Calculated properties

[r²SCAN] Bi4S5Te [C2/m]: unit-cell parameter a = 18.12 Å, b = 4.131 Å, cell length c = 8.587 Å, volumetric mass density = 5.908 g/cm³, mean nearest-neighbor separation = 2.688 Å, lattice parameter β (conventional cell) = 100.6 deg
[PET-MAD-S 1.6 (machine-learned potential)] IrPb2 [Fm-3m]: V/N = 24.4 A^3/atom